Simulation summary

r²SCAN+rVV10 run on amorphous TiO2 with 4.1 OH per nm², H2 adsorbed on a full inhibitor layer of acetylacetone (enol) (bound by Hacac + OH* → C5H7O2* + H2O; 2.0 per nm²), 1.46 nm² cell (remark: one patch of a glass that a learned potential made) finished: shortest distance from the molecule's H to the surface's Ti = 3.17 Å, net Bader charge of the adsorbed molecule = 0.00 e